Computed values

With DFT-r2SCAN, we obtain for Al3InBP5 (Cm, #8) (remark: doubtful: the cell and its end members may not have kept one structure) an energy relative to the composition-weighted average of In4BP5 and Al4BP5 in their Cm forms of 5.731 meV per atom. With PBE+D3, we obtain for Al2In2BP5 (Cm, #8) (remark: doubtful: it includes the strain energy of another functional's geometry) an energy relative to the composition-weighted average of In4BP5 and Al4BP5 in their Cm forms of 5.355 meV per atom.